First-principles data

According to ωB97X-D3(BJ), gaseous InH2(OiPr)⁻ (doublet, anion of: dihydrido(isopropoxo)indium) has a shortest distance from the central indium atom to a ligand hydrogen atom of 1.784 Å, a max. central atom-ligand distance d(In-H) of 1.795 Å, a r(In-O) of 2.102 Å, a hydrogen–indium–hydrogen angle of 115 degrees, a smallest H–In–O bond angle of 102 degrees and a widest H–In–O angle of 104 degrees.
According to ωB97X-D3(BJ), gaseous InH2(NEt2) (name: (diethylamido)dihydridoindium) has a shortest distance from the central indium atom to a ligand hydrogen atom of 1.709 Å, a max. central atom-ligand distance d(In-H) of 1.719 Å, a r(In-N) of 2.014 Å, a hydrogen–indium–hydrogen angle of 127 degrees, a smallest H–In–N bond angle of 111 degrees and a widest H–In–N angle of 122 degrees.